Calculated properties

When trigonal barium hafnium titanium oxide Ba$_3$HfTi$_2$O$_9$ in P$\bar{3}$m1 is calculated with r²SCAN+rVV10, the mass per unit volume is 6.96 g/cm^3, the signed distance to the hull of all other phases (positive above) is 5 meV/atom and the E$_{coh}$ per atom is 6.82 eV atom⁻¹. We ran r²SCAN+rVV10 on orthorhombic gallium oxybromide (GaOBr) in Pmmn and found that its mass per unit volume is 5.23 g/cm^3, its signed distance to the hull of all other phases (positive above) is 54 meV/atom and its E$_{coh}$ per atom is 4.00 eV atom⁻¹. When orthorhombic intermetallic SrY$_2$IrPt in Pmmn is calculated with r²SCAN+rVV10, the mass per unit volume is 7.88 g/cm^3, the signed distance to the hull of all other phases (positive above) is 66 meV/atom, the E$_{coh}$ per atom is 5.68 eV atom⁻¹ and the DOS at the Fermi level is 0.53 per eV per atom. We ran r2SCAN on rhombohedral Y$_2$PaPO$_4$ in R$\bar{3}$m and found that its mass per unit volume is 6.78 g/cm^3, its signed distance to the hull of all other phases (positive above) is 27 meV/atom and its E$_{coh}$ per atom is 7.11 eV atom⁻¹. We ran r2SCAN on rhombohedral intermetallic Mg$_3$Rh$_8$Tl$_4$Sn$_3$ in R$\bar{3}$m and found that its mass per unit volume is 10.64 g/cm^3, its signed distance to the hull of all other phases (positive above) is 86 meV/atom, its E$_{coh}$ per atom is 4.08 eV atom⁻¹ and its DOS at the Fermi level is 0.47 per eV per atom. In experiments on SrS (Fm-3m), the density is 3.643 g/cm³ and the cohesive energy is 213.7 kcal/mol (rock salt). When rock-salt strontium sulfide is calculated with r2SCAN, the mass per unit volume is 3.60 g/cm^3, the signed distance to the hull of all other phases (positive above) is -381 meV/atom and the E$_{coh}$ per atom is 4.84 eV atom⁻¹. We ran r2SCAN on CaBrCl in P4/nmm and found that its mass per unit volume is 2.78 g/cm^3, its signed distance to the hull of all other phases (positive above) is 247 meV/atom and its E$_{coh}$ per atom is 3.85 eV atom⁻¹. When tetragonal NpSbTe in P4/nmm is calculated with r2SCAN, the mass per unit volume is 9.12 g/cm^3, the signed distance to the hull of all other phases (positive above) is -128 meV/atom, the E$_{coh}$ per atom is 4.22 eV atom⁻¹ and the DOS at the Fermi level is 0.18 per eV per atom.